1. amorphous Al₂O₃ on single-layer WSe₂, Se atom (bonded to 3 W at 2.52 Å; 1.6 Å into the monolayer WSe2 from the interface) in a stack: r2SCAN ΔSCF on HSE06+D3(BJ) geometries (remark: atoms' shifts narrowly missed their lab check; one small model of the interface) core-level Se 3d binding-energy shift (relative to the mean line inside the monolayer WSe2) 0.01 eV
2. 2H-WSe₂, N-for-Se substitution complexed with a Se-site vacancy, 2H polytype, at the measured lattice, charge -1, atom: Se with 3 W at 2.49 to 2.52 Å, 3.5 Å from the defect: r2SCAN ΔSCF (remark: such values missed their lab check, which had only other elements; the ground state's spin is unsure) ΔBE(Se 3d) vs. defect-free bulk -0.48 eV, initial-state component of the selenium 3d XPS chemical shift, referenced to the defect-free host -0.49 eV, core-hole screening component of the selenium 3d XPS chemical shift vs. the defect-free crystal 0.01 eV
3. β-Si3N4 (P63/m), Se on N's site, charge -3, on the N site with 3 Si at 1.73 to 1.74 Å, atom: Se with 5 Si at 2.30 to 2.90 Å and 6 N at 2.67 to 2.93 Å, part of the defect: r2SCAN ΔSCF (remark: such values missed their lab check, which had only other elements) Se 3d BE shift referenced to the selenium-on-nitrogen defect with charge +1 -4.70 eV, initial-state component of the Se 3d XPS chemical shift, referenced to selenium substituting for nitrogen in the +1 charge state -4.29 eV, final-state contribution to the Se 3d core-level shift relative to Se on the N site in charge state +1 -0.41 eV
4. amorphous HfO₂ on single-layer WSe₂, Se atom (bonded to 3 W at 2.52 to 2.56 Å; 3.0 Å from the defect's centre; 1.8 Å into the monolayer WSe2 from the interface) at a Se vacancy (charge -2; 1.6 Å into the monolayer WSe2 from the interface) in a stack: HSE06 ΔSCF on HSE06+D3(BJ) geometries (remark: atoms' shifts narrowly missed their lab check; one small model of the interface) Se 3d binding energy shift with respect to the same atom without the defect -0.72 eV
5. diamond cubic Si (Fd3̄m), substitutional Se complexed with substitutional Zn, charge 0, atom: Se with 3 Si at 2.45 Å and 1 Zn at 2.63 Å, part of the defect: HSE06 ΔSCF on r2SCAN geometries (remark: such values missed their lab check, which had only other elements; one k-point can split like atoms by about 0.3 eV; less sure, as charge may have moved towards the hole) Se 3d BE shift referenced to the selenium-on-silicon defect with charge 0 0.48 eV
6. monoclinic HfO2 (P21/c), Se on O's site, charge +2, on the O site with 3 Hf at 2.04 to 2.14 Å, atom: Se with 2 O at 1.92 to 2.34 Å and 8 Hf at 2.53 to 3.47 Å, part of the defect: r2SCAN ΔSCF (remark: such values missed their lab check, which had only other elements) Se 3d BE shift referenced to the selenium-on-oxygen defect with charge 0 2.61 eV, initial-state component of the Se 3d XPS chemical shift, referenced to selenium substituting for oxygen in the 0 charge state 2.67 eV, final-state contribution to the Se 3d core-level shift relative to Se on the O site in charge state 0 -0.06 eV